At the PBE0 level, NaBiPb2O6 (P4mm) shows a calculated smallest direct gap of 2.785 eV.